1. gaseous ScCl2(NiPr2), name: dichloro(diisopropylamido)scandium: ωB97M-V//ωB97X-D3(BJ) weight of Sc-centered 3d orbitals in the relaxed anion's excess-electron orbital 60 %, weight of Sc-centered 4s orbitals in the relaxed anion's excess-electron orbital 25 %, proportion of the additional electron's orbital in the relaxed negative ion not described by the free atoms' occupied shells 15 %, RMS radius of the excess-electron orbital in the relaxed anion 1.6 angstrom